Computed values

Formula, System, Theory, Remark, ⁷¹Ga quadrupolar coupling constant C_Q [MHz]
amorphous InGaZnO4, "Ga atom (bonded to 6 O at 1.90 to 2.15 Å), defect-free, quenched sample 4", HSE06 on r²SCAN geometries, such values missed their lab check; a learned potential made the glass, -6.8